First-principles data

monoclinic FePdSb4 (space group P21/c, No. 14), (001) surface plane, film thickness 12.8 Å by PET-OMat-S (machine-learned potential) -> surface energy 0.3 J/m²
cubic ScNi (space group Pm-3m, No. 221), (110) surface plane, film thickness 13.3 Å by r2SCAN meta-GGA -> surface energy 1.4 J/m²
MoPd2 (space group Cmcm), (001) surface, 11.1 Å film by MACE-MPA-0 (machine-learned potential) -> surface energy 1.6 J/m²
tetragonal Y2VAsO8 (space group I-4m2, No. 119), (100) surface plane, film thickness 7.1 Å by HSE06 hybrid DFT -> surface energy 0.6 J/m²
hexagonal V3Se4 (space group P63/m, No. 176), (0001) surface plane, film thickness 5.0 Å by DFT (PBEsol) -> surface energy 0.9 J/m²
tetragonal LaRhSn3 (space group I4mm, No. 107), (100) surface plane, film thickness 4.7 Å by r2SCAN meta-GGA -> surface energy 0.8 J/m²
tetragonal LaPtBN (space group P4/nmm, No. 129), (100) surface plane, film thickness 7.6 Å by HSE06 hybrid DFT (remark: doubtful: it includes the strain energy of another functional's geometry) -> surface energy 1.7 J/m²
monoclinic Ta2W4Mo (space group Cm, No. 8), (010) surface plane, film thickness 9.0 Å by PET-OMat-S (machine-learned potential) -> surface energy 3.0 J/m²
Ba4Sr4Ca5 (space group I4/m), (101) surface, 16.5 Å film by SOGGA (remark: doubtful: it includes the strain energy of another functional's geometry) -> surface energy 0.5 J/m²
ZnAlPS (space group R3m), (11-20) surface, 17.2 Å film by DFT (PBEsol) -> surface energy 0.8 J/m²
LiTaO3 (space group Cmcm), (010) surface, 11.3 Å film by DFT (PBEsol) -> surface energy 3.1 J/m²
trigonal MgLaAu2Zn2 (space group P-3m1, No. 164), (11-20) surface plane, film thickness 8.9 Å by PET-MAD-S 1.6 (machine-learned potential) -> surface energy 1.1 J/m²
BaGaSnH (space group P3m1), (11-20) surface, 4.5 Å film by DFT (PBEsol) -> surface energy 0.7 J/m²
B19 WIr (space group Pmma, No. 51), (001) surface plane, film thickness 19.2 Å by LDA (VWN) (remark: doubtful: it includes the strain energy of another functional's geometry) -> surface energy 3.0 J/m²
hexagonal Ti3AsSe3 (space group P63/m, No. 176), (0001) surface plane, film thickness 8.8 Å by r2SCAN meta-GGA -> surface energy 1.0 J/m²
tetragonal K2MgSnTe4 (space group I-42m, No. 121), (100) surface plane, film thickness 17.1 Å by HSE06 hybrid DFT -> surface energy 0.2 J/m²